According to HSE06, monoclinic O9Pb3Ti2Zr (#6) has a computed band gap of 3.34 eV. According to SevenNet-l3i5 (machine-learned potential), tetragonal NiPdRu2Si2 (#123) has an elastic modulus C44 of 36.34 GPa, a νH of 0.411, a polycrystalline longitudinal sound velocity of 5.161 km s⁻¹, a speed of sound (shear waves, polycrystal) of 2.010 km s⁻¹ and an elastic-constant Debye temperature TD of 286.6 K. At the HSE06 level, monoclinic molybdenum diarsenide (MoAs2) (#12) shows an electronic density of states near the Fermi level (within about 0.2 eV) of 0.192 states/eV per atom. At the PBEsol level, monoclinic CdCu2SiTe4 (#5) shows a V/N of 27.4 A^3/atom.